* baddeleyite-type hafnium dioxide, H_i–Mg_Hf, charge 0, spin 1/2, about C1 symmetry, nucleus: O with 2 Hf at 2.06 to 2.10 Å and 1 O at 2.34 Å, with the most spin: DD-PBE0 on HSE06 geometries (remark: this charge is never the stable one) ¹⁷O Fermi contact term -43.0 MHz, anisotropic ¹⁷O hyperfine coupling constant b (A∥ = a + 2b) -107 MHz, CQ(¹⁷O) -12.2 MHz, Voronoi spin population of the atom 0.690 electrons
* clean (0001) surface of ruthenium, band of the antisymmetric C-H stretch of CH2 bonded to C and S (mixed with the antisymmetric C-H stretch of CH3 bonded to C; one mode per cell) at the reacting site after the step EtSH → SEt* + H* (EtSH dissociates at a bond to H), cell area 1.0 nm²: PBEsol (remark: such values missed their lab check in r2SCAN+rVV10; the product may have lower forms) harmonic frequency ω 3040 cm⁻¹
* a-InGaZnO4 obtained at a quenching rate of 3 K ps⁻¹, In atom (neighbours O at 2.07, 2.16, 2.20 and 2.59 Å; nearest metal Zn at 3.30 Å; 2.13 Å from the defect) with the most spin in its sphere at an O vacancy holding two H (charge +1; as H2; the missing O was bonded to 1 In, 1 Ga and 1 Zn; nearest metals In at 2.1 Å, Zn at 2.4 Å, Zn at 2.9 Å, Ga at 3.0 Å and Ga at 3.2 Å): r2SCAN (remark: not checked against measurements; a learned potential made the glass; it may ionize in a larger cell; this method's Ga and In couplings were 30 to 70% too small in two measured radicals; the isotropic part lacks core polarization; this form is never the stable one in HSE06) isotropic hyperfine interaction with the indium-115 nucleus 6491 MHz, ¹¹⁵In A-tensor principal value (smallest by absolute value) 6410 MHz, A_mid(¹¹⁵In) (hyperfine principal value of intermediate magnitude) 6414 MHz, largest-magnitude principal value of the ¹¹⁵In hyperfine tensor 6648 MHz
* an isolated pair of neutral He and Tc atoms, lowest electronic state found, relative to the separate atoms: scalar-relativistic ωB97M-V (remark: not checked against measurements) energy relative to the separated atoms at R = 0.07 Å 10160.5 eV, energy relative to the separated atoms at R = 0.1 Å 5924.7 eV, energy relative to the separated atoms at R = 0.125 Å 4096.1 eV, energy relative to the separated atoms at R = 0.15 Å 2967.0 eV, energy relative to the separated atoms at R = 0.2 Å 1732.7 eV, energy relative to the separated atoms at R = 0.25 Å 1125.3 eV
* gaseous SiCl(OH), name: chloro(hydroxo)silicon: ωB97X-D3(BJ) Si–Cl distance 2.106 Å, Si–O distance 1.639 Å, θ(Cl–Si–O) 101 degrees
* gas-phase dissociative ionization e⁻ + SiCpF → SiCp⁺ + F + 2 e⁻: PBE0-D3(BJ)//ωB97X-D3(BJ) (remark: not checked against measurements) thermodynamic threshold energy at 0 K 11.11 eV
* clean AlAs(110), band of the symmetric C-H stretch of CH3 bonded to C (3 modes per cell) at the reacting site after the step AsH2C(CH3)3(g) → AsHC(CH3)3* + H* (at two bonded surface atoms (bare Al and bare As)), cell area 1.4 nm²: PBEsol (remark: not checked against measurements; the product may have lower forms) IR band intensity per simulation cell (electric field along the surface normal) 40 km/mol
* nitrogen-on-oxygen substitutional defect in amorphous indium-gallium-zinc oxide (In:Ga:Zn molar ratio of 2:3:1), EF = EC, relative to ½N2 and ½O2, O site with neighbors Ga (1.88 Å), Ga (2.02 Å), Zn (2.12 Å) and In (2.22 Å) in the pristine host: HSE06 (remark: a learned potential made the glass; not checked against measurements, and a related check on crystals missed; one site in one model) formation energy of the defect in the +1 charge state 6.20 eV, formation energy of the defect in the -1 charge state 3.55 eV
* β-Si3N4(0001) with 6.0 NH2 and 6.0 NH per nm², band of the Mo-N stretch of N bonded to Mo and Si (mixed with the twist of NH2 bonded to two Si; one mode per cell) at the reacting site before the step N-MoCl4* + NH3 → N-MoCl3(NH2)* + HCl (earlier: MoCl5 binds at N-H and loses Cl as HCl; one surface proton had also moved), 1.5 nm² cell: r2SCAN+rVV10 (remark: such values missed their lab check in r2SCAN+rVV10) harmonic frequency ω 1090 cm⁻¹
* corundum (aluminium oxide), point defect Se_O, net spin 1 μB at charge +3 and 0 μB at charge +2, in a metastable form at charge +3 and +2: HISS (remark: one charge is never the lowest (negative U); one vibration describes it poorly; such values missed their lab check) HR factor, q = +3, starting at the q = +2 geometry 74, effective phonon energy at charge +3, +3/+2 configuration coordinate 26 meV, HR factor, q = +2, starting at the q = +3 geometry 81, effective phonon energy at charge +2, +3/+2 configuration coordinate 26 meV, free-to-bound emission linewidth at 0 K (electron capture in charge state +3) 0.60 eV, spectral width of the emission at T = 0 K (h⁺ capture, initial q = +2) 0.51 eV
* polar orthorhombic (Pca21) ZrO2 with Ce on 6.25% of the cation sites, (001)-oriented film at -2% epitaxial strain, biaxial, one Zr30Ce2O64 special quasirandom structure, uniform switching in which polar layers become spacers and vice versa: r2SCAN (remark: the same calculation in r2SCAN+rVV10 missed its lab check; real films switch at far lower fields) intrinsic Ec from the steepest slope of the path (forward) 8.9 MV/cm, backward-switching intrinsic Ec, from the steepest gradient of the energy–polarization path 8.9 MV/cm
* gas-phase reaction Sc(nPr)3 → ScH(nPr)2 + propene: transition-state theory on ωB97M(2)//PBE0-D3(BJ) (remark: not checked against measurements; the saddle lies below the separated products) lg(k∞/s⁻¹) at T = 200 °C 4.6, lg(k∞/s⁻¹) at T = 300 °C 6.1, lg(k∞/s⁻¹) at T = 400 °C 7.2
* gas-phase dissociation SiH3Et → SiH3 + C2H5: B2GP-PLYP-D3(BJ)//ωB97X-D3(BJ) (remark: not checked against measurements) 0 K bond dissociation energy 3.51 eV
* bare Cu(111) versus amorphous HfO2 with 6.7 OH per nm², initial uptake of tetrakis(tert-butoxo)hafnium after the inhibitor (dimethylamino)trimethylsilane (100 Pa; a full layer wherever it stays), precursor at 10 Pa: transition-state theory on optB88-vdW//r2SCAN+rVV10 (no better than guessing on published processes) (remark: r2SCAN+rVV10 missed its lab check on sticking probabilities; first steps on ideal surfaces, not a film's selectivity; one patch of a glass that a learned potential made; the limits are for a further step that takes 1 s or no time; this approach missed its lab check on selectivity; uptake on HfO2 is rough) lower bound on the uptake rate on Cu(111) relative to that on HfO2 at 250 °C, as log10 7.6, upper estimate of log10 of the uptake rate on Cu(111) relative to HfO2 at 250 °C 10.6
* wurtzite aluminum nitride, point defect Si_N: HSE06 (remark: the host's gap may be too narrow; not checked against measurements) transition level ε(+1/+2) measured from the VBM 1.75 eV, transition level ε(+1/+2) measured down from the CBM 3.84 eV, transition level ε(0/+1) measured from the VBM 2.26 eV, transition level ε(0/+1) measured down from the CBM 3.34 eV, transition level ε(-1/0) measured from the VBM 2.90 eV, transition level ε(-1/0) measured down from the CBM 2.70 eV; vs measured: AlN (P63mc): defect level below the conduction band 250 meV, or 0.25 eV (for Si, donor, activation energy), defect level below the conduction band 250 meV (for Si, donor ionization energy)
* alpha-AlF3 (01-12), 5-fold coordinated site, ligand transfer F* + BBr3 → Br* + BFBr2, which hands Br to a top Al atom (originally bonded to 5 F), 1.92 nm² surface cell: r2SCAN+rVV10 atomic charge of the reacting F atom at the transition state from Bader analysis -0.88 e, atomic charge of the reacting B atom at the transition state from Bader analysis 2.02 e, atomic charge of the reacting Br atom at the transition state from Bader analysis -0.76 e
* Si(100)-(2×1):H with H–Si–Si–H dimers, N atom (in C4H12NSi; bonded to 2 C and Si) of the adsorbed product of the step Si-H* + SiH2(NEt2)2 → Si-SiH2(NEt2)* + HNEt2, adsorption density 0.85 nm⁻²: PBEsol ΔSCF on r2SCAN+rVV10 geometries (remark: not checked against measurements; the product may have lower forms) core-level N 1s binding-energy shift (relative to N bonded to 2 C and Si in gaseous SiH2(NEt2)2) -0.75 eV
* the gas-phase dissociative ionization e⁻ + Mo(CO)4(NH3) → Mo(CO)3(NH3)⁺ + CO + 2 e⁻: ωB97M-V//ωB97X-D3(BJ) (remark: not checked against measurements; far from the other functionals) thermodynamic threshold energy at 0 K 8.34 eV
* HZO in Pc, #7, V_Zr–V_O, polar orthorhombic phase, Hf and Zr in alternate (001) planes, charge -2, on the O site with 2 Zr at 2.04 to 2.16 Å and 1 Hf at 2.13 Å, atom: O with 2 Hf at 2.06 to 2.08 Å and 1 Zr at 2.12 Å, 2.3 Å from the defect: HSE06 ΔSCF on r2SCAN geometries (remark: such values missed their lab check) O 1s binding energy shift with respect to the corresponding site in the pristine bulk -1.18 eV, O 1s XPS chemical shift vs. the mean of all oxygen sites in the defect-free crystal -0.94 eV
* Si(001)-(2×1) with all other surface sites capped by H, reaction Si2H6(g) → SiH3* + SiH3* (dissociative adsorption; SiH3 goes to the P atom and SiH3 to the Si atom) at the two atoms of one dimer (bare Si and bare P), 2.36 nm² surface cell: HSE06-D3(BJ)//r2SCAN+rVV10 with a CCSD(T) cluster correction (remark: not checked against measurements) reactant adsorption energy (negative if bound) -0.53 eV
* gaseous MoCl(OEt), name: chloro(ethoxo)molybdenum: ωB97M-V//ωB97X-D3(BJ) ground-state multiplicity 5
* the gas-phase dissociative ionization e⁻ + Mg(NH2)(NEtMe) → Mg(NH2) + NEtMe⁺ (rearranged) + 2 e⁻: ωB97M-V//ωB97X-D3(BJ) (remark: not checked against measurements) thermodynamic threshold energy at 0 K 8.21 eV
* Si-terminated (10-11) slab of hexagonal MoSi2 with adsorbed cyclic CH(SiCl)CHCHCHCH: rev-vdW-DF2 (remark: this method missed its lab check) formation energy with HCl(g), SiH4(g), CH4(g) and H2(g) as reference species 3.29 eV
* tellurantimony (antimony tritelluride), point defect P_Te, Wyckoff position 6c, coordinated by 3 Sb at an average distance of 3.00 Å: HSE06 closest phosphorus–antimony distance, charge state -1 2.61 Å, displacement of P from the lattice site in charge state -1 0.22 Å
* SiI2 on the Si/Ti-terminated C54 TiSi2(131) surface (a < b < c setting): detailed balance with unit sticking on RPBE//rev-vdW-DF2 (remark: the same calculation in rev-vdW-DF2 missed its lab check on binding energies; some starts fell apart, so it may be short-lived) log10 of the desorption rate constant in s⁻¹ at 200 °C -4.7, log10 of the desorption rate constant in s⁻¹ at 300 °C -0.9, log10 of the desorption rate constant in s⁻¹ at 400 °C 1.7
* a-In–Ga–Zn–O with cation ratio In:Ga:Zn = 5:1:3, In atom (bonded to 5 O at 2.07 to 2.17 Å) (the higher in coupling of 2 such), quenched, defect-free, sample ID 4: HSE06 on r2SCAN geometries (remark: such values missed their lab check, which had only other elements; a learned potential made the glass) indium-115 quadrupolar coupling C_Q 284 MHz
* gas-phase dissociation MoO2Cl(OEt) → MoO2(OEt) + Cl: PBE0-D3(BJ)//ωB97X-D3(BJ) (remark: not checked against measurements) 0 K bond dissociation energy 4.28 eV
* BaBi3 in Pm-3m, r2SCAN structure: r2SCAN + spin-orbit coupling + Boltzmann transport with a constant mean free path (remark: the same calculation in r2SCAN missed its lab check; without dispersion, so weakly bound layers or chains may lie too far apart; the lattice has imaginary phonons at 295 K in one or more functionals) apparent Hall density at T = 295 K based on the magnitude of the average RH 1.36 ×10²² cm⁻³, ratio of Hall mobility to mean free path (in nm) at 295 K 2.51 cm² V⁻¹ s⁻¹
* SiO2 on Si(001) (model 3), Si atom (bonded to 4 Si at 2.34 to 2.35 Å; 2.6 Å from the defect's centre; 8.8 Å into the Si from the interface) at interstitial H (charge -1; 8.9 Å into the Si from the interface) in a stack: r2SCAN ΔSCF on HSE06 geometries (remark: atoms' shifts narrowly missed their lab check; one small model of the interface; the frozen core made Si's shifts 12% too large in test molecules) Si 2p core-level binding-energy shift ΔEB from the average peak position inside the pristine silicon -0.59 eV
* gas-phase reaction Al(CH3)Br2 → AlBr2 + CH3: r2SCAN-D4//PBE0-D3(BJ) (remark: not checked against measurements) molar reaction enthalpy at 298 K 315.6 kJ/mol
* the gas-phase protolysis MoO2Br2 + (CH3)3CNH2 → MoO2((CH3)3CNH)Br + HBr: r2SCAN-D4//ωB97X-D3(BJ) (remark: the same calculation in ωB97M-V missed its lab check on transition metals' reaction enthalpies) ΔH of reaction at 298 K 21.7 kJ/mol
* a-In–Ga–Zn–O with cation ratio In:Ga:Zn = 2:2:1, Ga atom (bonded to 4 O at 1.85 to 1.90 Å) (the higher in coupling of 2 such), quenched, defect-free, sample ID 7: LAK on r2SCAN geometries (remark: such values missed their lab check; a learned potential made the glass) quadrupole interaction constant C_Q of the ⁷¹Ga nucleus 13.8 MHz